Simulation summary

| Crystal | System | Functional | Remark | Result |
|---|---|---|---|---|
| MFM capacitor at 0 V (ferroelectric: tetragonal P4mm BaTiO₃ (001), both electrodes: Pt (001)) | 21 cation planes thick, ending in TiO2, fcc Pt strained to fit the film, abrupt single-domain model | r2SCAN+rVV10 | not checked against measurements | strain normal to the interface at the film's mid-thickness, taking bulk with the same in-plane lattice as zero -0.5 %; average out-of-plane polar cation–anion displacement in the bulk 0.14 Å |
| P4mm KNbO₃(001) slab between two LaO-terminated LaNiO₃(001) electrodes held at the same potential | 17 cation planes thick, ending in NbO2, cubic perovskite LaNiO3 strained to fit the film, abrupt single-domain model | r2SCAN+rVV10 | not checked against measurements | strain normal to the interface at the film's mid-thickness, taking bulk with the same in-plane lattice as zero -1.0 %; average out-of-plane polar cation–anion displacement in the bulk 0.14 Å |
| MFM capacitor at 0 V (ferroelectric: tetragonal P4mm BaTiO₃ (001), both electrodes: Pd (001)) | 17 cation planes thick, ending in TiO2, fcc Pd strained to fit the film, abrupt single-domain model | r2SCAN+rVV10 | not checked against measurements | strain normal to the interface at the film's mid-thickness, taking bulk with the same in-plane lattice as zero -0.7 %; average out-of-plane polar cation–anion displacement in the bulk 0.14 Å |
| tetragonal P4mm PbTiO₃(001) slab between two VN(001) contacts held at the same potential | 17 cation planes thick, ending in TiO2, rock-salt VN strained to fit the film, abrupt single-domain model | r2SCAN+rVV10 | not checked against measurements; the electrode is strained by up to 5.3% | strain normal to the interface at the film's mid-thickness, taking bulk with the same in-plane lattice as zero -1.6 % |